DFT results

Crystal	Space group	Case	Functional	Remark	Lattice thermal conductivity at 300 K (1e17 defects/cm³) [W/(m K)]	Lattice thermal conductivity at 300 K (1e18 defects/cm³) [W/(m K)]	Lattice thermal conductivity at 300 K (1e19 defects/cm³) [W/(m K)]	Lattice thermal conductivity at 300 K (1e20 defects/cm³) [W/(m K)]	Lattice thermal conductivity at 300 K (1e21 defects/cm³) [W/(m K)]
3C-carborundum	F-43m	cadmium substitutional on carbon (Cd_C), defects of charge +4, ignoring scattering from mobile carriers	HSE06 (partly with r2SCAN force constants) + T-matrix and Boltzmann transport	the same calculation in r2SCAN missed its lab check on dopants that give free carriers; the defect's scattering is probably a little low; from a small supercell, whose images affect the defect strongly; rough, as an atom is too loosely held to be harmonic	529	511	417	182	40.6